{"compound": "Cs2CrBr6", "space_group": "Fm-3m", "system": "+1% uniaxial strain along [110]", "method": "DFT-HSE06", "calculated band gap [eV]": 0.0}